Computed values

With WC, we obtain for Cd5ZnSe2S2Te2 (space group Cm, No. 8) a theoretical bandgap energy of 0.36 eV. With DFT-r2SCAN, we obtain for Nb3Mo3Al2 (space group R32, No. 155) an atomic volume of 16.2 Å^3/atom. Calculations on Ca6SeS5 (space group P-62m, No. 189) with DFT (LDA) yield a C13 of 32.75 GPa, a C33 of 151.8 GPa, a C44 of 43.52 GPa, a Poisson's ratio from the Hill-averaged bulk and shear moduli of 0.245, an isotropic aggregate VP of 6.401 km/s and an isotropic aggregate VS of 3.720 km/s. With DFT-r2SCAN, we obtain for TiVMo2O6 (space group R3) (+3.6% biaxial strain in the (0001) plane) (remark: doubtful: the cells may be in different spin or electronic states, so their differences needn't come from the stated change) a lowest optical phonon frequency at Γ (imaginary shown as negative) of 35.32 cm^-1. With MS1, we obtain for TaFePtPd (space group I-4m2, No. 119) an atomic volume of 14.5 Å^3/atom. With DFT-PBEsol, we obtain for TaZn3 (space group P4/mmm) a resistivity–mean free path product in the basal plane of 12.58 10⁻¹⁶ Ω m², a product of resistivity and electron mean free path along the c direction of 34.75 10⁻¹⁶ Ω m², a Poisson's ratio from the Hill-averaged bulk and shear moduli of 0.295, an isotropic aggregate VP of 4.495 km/s, an isotropic aggregate VS of 2.421 km/s and a θD from the mean sound velocity of 329.5 K. Calculations on Zn2SiO4 (space group I-42m, No. 121) (at 3 GPa) with HSE06+BSE yield a refractive index at λ = 589 nm from the Bethe–Salpeter equation of 1.809. In experiments on Zn2SiO4 (R-3) at ambient pressure, the refractive index is 1.72. Calculations on Ti4CuAl3 (space group P4/mmm, No. 123) with MACE-MPA-0 (machine-learned potential) yield a C44 of 101.6 GPa, a Poisson's ratio from the Hill-averaged bulk and shear moduli of 0.288, an isotropic aggregate VP of 6.822 km/s, an isotropic aggregate VS of 3.721 km/s and a θD from the mean sound velocity of 493.3 K. Calculations on Ga2CO (space group P-4m2, No. 115) with DFT-r2SCAN yield a hole effective mass (harmonic mean over directions) of 0.524 m0. Calculations on Ni5Al3 (space group Cmmm) with PBEsol+DMFT yield a max. long-lived d moment (PM state) of 0.070 μB, an instantaneous d-shell moment (maximum over sites) of 0.989 μB and a quasiparticle mass enhancement of 1.293. With DFT-PBEsol, we obtain for Mo2CuRh (space group P4/mmm) (on the lattice of Mo2IrRh) an ab-plane electron-phonon resistivity at 300 K of 33.62 uOhm cm, a c-axis ρe-ph at 300 K of 37.81 uOhm cm, an electron-phonon coupling strength λ of 1.312 and a mean free path le of conduction electrons at 300 K of 2.631 nm. Calculations on Ta2CdC (space group P63/mmc, No. 194) with rSCAN yield a theoretical bandgap energy of 0.00 eV. Calculations on Al2CF2 (space group P-3m1, No. 164) with optB88-vdW yield an electron effective mass of 0.48 m0. With DFT-r2SCAN, we obtain for CaScZn4 (space group Pmmm, No. 47) an average DOS within approximately ±0.2 eV of the Fermi level of 0.505 states/eV per atom. With DFT-PBEsol, we obtain for SrSc2HfO6 (space group P-3m1) a formation enthalpy of -3.37 eV per atom. Calculations on Y2Se3 (space group R-3c, No. 167) with MACE-MPA-0+D3(BJ) (machine-learned potential) yield a lowest optical phonon frequency at Γ (imaginary shown as negative) of 54.01 cm^-1.